{"compound": "B19 TiPt", "space_group": "Pmma", "method": "r2SCAN", "resistivity–mean free path product along the worst axis [×10⁻¹⁶ Ω m²]": 18.4}
{"compound": "C14H14Cl2Sn", "space_group": "C2/c", "method": "HSE06", "calculated VBM–CBM gap [eV]": 3.74}
{"compound": "lead indium sulfide PbIn2S4", "space_group": "Pnma", "method": "r2SCAN", "bulk elastic modulus [GPa]": 63}
{"compound": "Sr3LaRh8 intermetallic", "space_group": "R3m", "method": "r2SCAN", "mean atomic volume [Å^3/atom]": 18.9}